DFT results

compound	symmetry	system	method	remark	result
ordered Mg0.2Zn0.8Te0.4Se0.6	#1	-	r2SCAN	doubtful: it includes the strain energy of another functional's geometry	ΔHf -0.83 eV per atom
CdHg2Zn2Se5	I-4m2	+2% biaxial strain in the (001) plane	r2SCAN	-	lowest zone-centre optic mode frequency (negative when imaginary) 21.90 cm⁻¹
Al2B3P4As	#160	-	r2SCAN	-	volume 15.5 Å^3/atom
CaLu2AlO	#123	at the lattice parameters of CaY2AlO	PBEsol	-	average DOS within approximately ±0.2 eV of the Fermi level 0.488 states/eV per atom; orientationally averaged unscreened plasma frequency 3.399 eV; ħω_p,ab 3.435 eV; intraband plasma energy for polarisation parallel to the c axis 3.325 eV; ⟨ρλ⟩ (orientational average) 18.86 10⁻¹⁶ Ω m²; in-plane ρλ product 17.67 10⁻¹⁶ Ω m²
Mg3LaAl8	P3m1	-	PBEsol	-	average DOS within approximately ±0.4 eV of the Fermi level 0.418 states/eV per atom; GH 33.89 GPa; Young's modulus (Voigt–Reuss–Hill average) 86.70 GPa; C11 107.0 GPa; C12 42.11 GPa; C13 42.03 GPa
IrSb	P63/mmc	-	HSE06	-	volume 19.2 Å^3/atom
Ga4NP2As	#8	-	PBEsol	-	volume 18.1 Å^3/atom
Ti3VRh2Pt2	Fmmm	-	HSE06	not the ground state; doubtful	ΔHf -0.84 eV per atom
V2Ga	#139	-	PBEsol	-	average DOS within approximately ±0.2 eV of the Fermi level 0.905 states/eV per atom; average vF 2.692 10⁵ m/s; GH 92.61 GPa; Young's modulus (Voigt–Reuss–Hill average) 235.7 GPa; C11 256.2 GPa; C12 160.6 GPa
SrAlO3	#221	-	AM05	-	average DOS within approximately ±0.2 eV of the Fermi level 0.772 states/eV per atom
ordered Zn0.5Cd0.5S0.5Se0.5	#8	-	M06-SX	doubtful: it includes the strain energy of another functional's geometry	ΔH_mix relative to Cd2SSe (Cm) and Zn2SSe (Cm) 10.56 meV per atom
Co8Sn	#139	-	PBEsol	without LO-TO splitting	maximum zone-center phonon frequency (no LO-TO splitting) 301 cm⁻¹